We ran rev-vdW-DF2 on the reaction Rh(MeCp)(chd)* → Rh(cyclo[C(CH2)CHCHCHCH])(chd)* + H* on Rh(111) precovered with 7.6 CO per nm² (1.57 nm² cell, chd: 1,3-cyclohexadiene) (remark: this method missed its lab check on clean surfaces' barriers) and found that its activation barrier from the adsorbed reactant is 0.34 eV and its energy of the transition state less that on the clean surface, both relative to the gas is -0.75 eV.
We ran rev-vdW-DF2 on the reaction Ru(C2H5)Cp(CO)2* → Ru(CH3CH)Cp(CO)2* + H* on Ru(10-15) precovered with 11.8 H per nm² (1.69 nm² surface supercell) (remark: this method missed its lab check on clean surfaces' barriers) and found that its activation barrier from the adsorbed reactant is 0.04 eV and its energy of the transition state relative to the gas-phase reactant is -2.01 eV.